DFT results

According to r2SCAN meta-GGA, NiCdMg3Ca2S7 (R3m, rhombohedral) has a D_calc of 3.43 g cm⁻³. At the r²SCAN+U level, post-perovskite Fe2O3 (Cmcm) shows an E(trial's own order) − E(lowest order found, collinear or not) of 0.0 meV per magnetic atom, a noncollinear stabilization energy with the crystal structure held fixed of 0.0 meV per magnetic atom, a stabilisation energy of non-collinear magnetic order with respect to the lowest-energy collinear order of 0.0 meV per magnetic atom, an E(lowest coplanar or collinear) − E(noncoplanar) of 0.0 meV per magnetic atom, an energy gain of the most stable spin configuration, collinear or otherwise, over ferromagnetic alignment of 174 meV per magnetic atom and a magnetization allowing for noncollinear spins of 0.00 T. At the r2SCAN meta-GGA level, a (10-11)-oriented Co3Zr surface (R-3m, rhombohedral) shows a work function φ of 3.5 eV. According to r2SCAN meta-GGA, Ta2MgO4 (Pnnm, orthorhombic) has a volume per atom of 11 Å³ per atom.